Q: What does PW91 give for zinc-blende TaC(110) surface (t_film = 10.1 Å) (remark: doubtful: it includes the strain energy of another functional's geometry)?
A: The specific surface energy is 2.26 J m⁻².
When TaC (phase not stated) is measured, the mean surface energy is 1.29 J/m² (1373 K).

Q: What does GFN1-xTB (tight binding) give for CuPt-type InAlP2?
A: The max. Γ phonon freq. (computed cell) is 372.7 1/cm.

Task: estimate the DFT (PBE) result for the Nb(V) defect in VNiSi in F-43m (sublattice concentration 1/8).
Answer: total spin moment per cell 7.278 μB and largest on-site spin moment 1.134 μB

Q: What does PBE+D3(BJ) give for a 2D form of CrSiTe3 in R-3 (number of layers: 2)?
A: The EA is 4.49 eV.

Q: What does DFT (PBEsol) give for Ti2CoAl3 in P4mm?
A: The formation energy is -0.32 eV per atom.

Task: estimate the PET-OMat-S (machine-learned potential) result for SnSi2CGe2(100) surface in Imm2 (t_film = 7.5 Å).
Answer: specific surface energy 1.03 J m⁻²

Q: What does r2SCAN meta-GGA give for the neutral Cu(i) defect in monteponite (CdO) (32-atom host supercell)?
A: The maximum change in position of a host atom is 0.372 Å.

Task: estimate the DFT (PBE) result for the Zr(Ta) defect (7-fold site) in TaNbO5 in Pmm2 (sublattice concentration 1/4).
Answer: energy of substitution 0.34 eV